First-principles data

formula, case, method, remark, result
atomic N adsorbed on a free monolayer of h-BN, adsorbate surface density 0.74 × 10¹⁸ m⁻², r²SCAN+rVV10, -, nearest adsorbate N–surface N bond distance 1.53 Å; shortest N_ads–B_surf bond distance 1.51 Å
interstitial H in amorphous InGaZnO4, "168-atom sample no. 8, Fermi level at the conduction band minimum, against ½H2", r²SCAN, "a learned potential made the glass; the activation energy is too high, to judge by measurements; corrected for the glass's own relaxation", "sum of the lowest formation energy and the long-range migration barrier, charge +1 0.13 eV"
Al_S in free-standing monolayer 2H-WS2, -, dielectric-dependent range-separated hybrid r²SCAN, such values missed their lab check, (−1/−2) CTL above the VBM 2.98 eV; (−1/−2) CTL below the CBM -0.06 eV; CTL (-1/-2) w.r.t. vacuum -3.45 eV
OH-terminated amorphous SiO2 (4.1 OH nm⁻²), "reaction [CH3O3S]* + Ru(EtCp)2 → EtCp* + [CH3O3S]Ru(EtCp) (Ru(EtCp)2 = bis(ethylcyclopentadienyl)ruthenium) at a full inhibitor layer of methanesulfonic acid (bound by MeSO3H + OH* → CH3SO3* + H2O; 3.4 per nm²), less one molecule per cell,, cell footprint 1.45 nm², gas pressure set to 10 Pa", transition-state theory on r²SCAN+rVV10, "not checked against measurements; from a constrained structure, not a true saddle; one patch of a glass that a learned potential made; the constraint may raise the top; the slab has a lower form; with estimated vibrations", "log10 of the forward prefactor in s⁻¹ at 250 °C, with the adsorbed state as the initial state 11.1; lg(k/s⁻¹) for the reaction starting from the adsorbed state, 250 °C -26.3"
amorphous InGaZnO_x (In/Ga/Zn molar ratio 1/3/6), "Zn atom (neighbours O at 1.94, 1.97 and 2.04 Å; H at 1.69 Å; nearest metal Zn at 2.92 Å; 1.69 Å from the defect) at interstitial H (charge -1; as H on metal; nearest metals Zn at 1.7 Å, Zn at 1.7 Å, Ga at 2.6 Å, Zn at 2.7 Å and Ga at 3.0 Å)", r²SCAN ΔSCF, "not checked against measurements; a learned potential made the glass; usually not the lowest form at this charge; without the cell's charged background, about 0.2 eV higher per unit of positive charge", Zn 2p binding energy relative to the average for zinc in the defect-free film -0.06 eV
gaseous ReH4⁺, "triplet, cation of: rhenium tetrahydride", ωB97X-D3(BJ), -, ZPE 0.776 eV; lowest vibrational frequency in the harmonic approximation 605 cm^-1; ω_max (harmonic) 2244 cm^-1
gaseous SeHPh, name: hydrido(phenyl)selenium, ωB97X-D3(BJ), -, Se–H distance (center to ligand) 1.464 Å; Se–C distance (center to ligand) 1.905 Å; C–Se–H angle 95 deg
Zn at the Σ7 symmetric tilt grain boundary with [0001] tilt axis and (21-30) boundary plane in hcp Ru, "substituted for Ru where the boundary is most open, one solute atom per 0.61 nm² of grain boundary", r²SCAN, this method missed its lab check, energy change on moving the solute from a substitutional site in bulk Ru to the segregation site -0.92 eV